{"formula": "amorphous InGaZnO4 of low density (5.53 g/cm³)", "case": "Ga atom (bonded to 4 O at 1.82 to 1.86 Å), defect-free, quenched sample 2", "xc": "r2SCAN", "remark": "such values missed their lab check; a learned potential made the glass; the sign means little, as η is near 1", "quadrupole coupling C_Q of ⁷¹Ga [MHz]": -12.5, "field-gradient asymmetry η": 0.98}
{"formula": "In-Ga-Zn oxide (amorphous, 1:3:2 metal atomic ratio)", "case": "Ga atom (bonded to 4 O; 2.94 Å from the defect) at interstitial H (charge -1; as H on metal; nearest metals Zn at 1.6 Å, Ga at 1.8 Å, Zn at 2.8 Å, Zn at 2.9 Å and Ga at 2.9 Å)", "xc": "HSE06 on r2SCAN geometries", "remark": "such values missed their lab check; a learned potential made the glass; usually not the lowest form at this charge", "quadrupole coupling C_Q of ⁷¹Ga [MHz]": 15.6}
{"formula": "amorphous form of Ga2O3", "case": "Ga atom (bonded to 5 O at 1.82 to 2.23 Å), quenched sample no. 3, free of defects", "xc": "HSE06 on r2SCAN geometries", "remark": "such values missed their lab check; a learned potential made the glass", "quadrupole coupling C_Q of ⁷¹Ga [MHz]": -21.2}